Simulation summary

A surface Ni atom (bonded to 6 Al and 4 Ni, and to Cl of the adsorbate; 0.1 Å below the adsorbate-free surface's top heavy atom) beside reacted GaCl3 (split into Cl2Ga (on Al and Ni) and Cl (on Al and Ni)) on bare NiAl(110) (coverage 1.08 per nm²) was studied in RPBE ΔSCF on r2SCAN+rVV10 geometries (remark: its lab check passed, but had no case like this; other products may be lower), where its core-level Ni 2p3/2 binding energy (from the Fermi level, calibrated to one measured line) equals 852.42 eV and its core-level Ni 2p3/2 binding-energy shift (relative to the substrate's own line) equals -0.45 eV.

Within r2SCAN ΔSCF on r2SCAN+rVV10 geometries, a surface Ni atom (bonded to 4 Si, and to C of the adsorbate; level with the adsorbate-free surface's top heavy atom) beside reacted CF2 (split into CF (on Ni and Si) and F (on Si)) on bare NiSi(010), in the setting Pnma, whose b is the shortest axis (coverage 0.89 per nm²) (remark: its lab check passed, but had no case like this; the thin slab distorts; the surface is metastable, as it has a lower form; its calibration, in a metal, may not carry over; other products may be lower) is found to have a core-level Ni 2p3/2 binding energy (from the Fermi level, calibrated to one measured line) of 853.02 eV.